## bare (110)-oriented molybdenum surface, surface Mo atom (bonded to H and 10 Mo, and to Si of the adsorbate; 0.1 Å above the adsorbate-free surface's top heavy atom; one of 2 alike) beside reacted SiH2I2 (split into Si (on Mo), 2 × H (on Mo) and 2 × I (on Mo)), surface coverage 0.89 nm⁻²
RPBE ΔSCF on r²SCAN+rVV10 geometries results
remark: its lab check passed, but had no case like this; other products may be lower
Mo 3d5/2 core-level binding energy relative to E_F (calibrated against one experimental peak): 227.76 eV
binding energy offset of the molybdenum 3d5/2 photoemission peak from the substrate's own peak: -0.14 eV